Calculations on an unsupported (011) nanosheet comprising 8 cationic layers of orthorhombic Pca21-Hf0.5Zr0.5O2 (clean slab, biaxial strain of -1.5%, polar axis along c, alternating Hf/Zr layers) with r2SCAN+rVV10 (remark: not checked against measurements; it may have no barrier to the lower form; only metastable) yield a cation-plane spacing d(1–2), numbered inwards from the face at the positive end of the polarisation of 1.384 Å, a cation-plane spacing d(2–3), numbered inwards from the face at the positive end of the polarisation of 2.032 Å, a cation-plane spacing d(3–4), numbered inwards from the face at the positive end of the polarisation of 1.743 Å, a cation-plane spacing d(4–5), numbered inwards from the face at the positive end of the polarisation of 2.064 Å, a cation-plane spacing d(5–6), numbered inwards from the face at the positive end of the polarisation of 1.514 Å and a cation-plane spacing d(6–7), numbered inwards from the face at the positive end of the polarisation of 2.065 Å.
With r2SCAN+rVV10, we obtain for an unsupported (011) nanosheet comprising 8 cationic layers of orthorhombic Pca21-ZrO2 (bulk P along [001], NH-substituted surfaces (1 O replaced per 38 Å² on each)) (remark: not checked against measurements; it may have no barrier to the lower form; only metastable) a cation-plane spacing d(1–2), numbered inwards from the face at the positive end of the polarisation of 1.396 Å, a cation-plane spacing d(2–3), numbered inwards from the face at the positive end of the polarisation of 2.024 Å, a cation-plane spacing d(3–4), numbered inwards from the face at the positive end of the polarisation of 1.728 Å, a cation-plane spacing d(4–5), numbered inwards from the face at the positive end of the polarisation of 2.028 Å, a cation-plane spacing d(5–6), numbered inwards from the face at the positive end of the polarisation of 1.561 Å and a cation-plane spacing d(6–7), numbered inwards from the face at the positive end of the polarisation of 1.949 Å.